the gas-phase silylation Ti(N(CH3)2)2Cl2 + SiH4 → Ti(N(CH3)2)(SiH3)Cl2 + HN(CH3)2 was studied in ωB97X-D3(BJ), where its length of the new titanium–silicon bond in the first reaction product equals 2.51 Å, its Mayer's bond order for the new titanium-silicon bond in the first-listed product equals 0.96, its first product's Hirshfeld charge on titanium equals 0.37 e, its length of the newly formed H–N bond in the second product equals 1.01 Å and its Mayer bond index for the H-N bond formed in the second product equals 0.98.